{"compound": "W3Ru3Pt2", "space_group": "Pmmm", "method": "r2SCAN meta-GGA", "a [Å]": 3.902, "b-axis lattice constant [Å]": 3.915, "lattice parameter c [Å]": 7.678}
{"compound": "FePd4Co3Pt", "space_group": "Cm", "method": "HISS", "computed VBM–CBM gap [eV]": 0.0}
{"compound": "trigonal Sn3Br2I4", "space_group": "P-3m1", "system": "neutral Li interstitial defect, 36-atom cell", "method": "r2SCAN+rVV10", "remark": "doubtful", "net magnetic moment of the simulation cell (spin only) [μ_B]": 0.333, "maximum site-projected spin moment [μ_B]": 0.057}
{"compound": "triclinic Ag3Cu4", "space_group": "P1", "system": "neutral missing Cu atom (next to 5 Ag and 7 Cu), 35-atom cell, Cu-rich", "method": "MACE-MPA-0 (machine-learned potential)", "formation energy E_f [eV]": 0.8}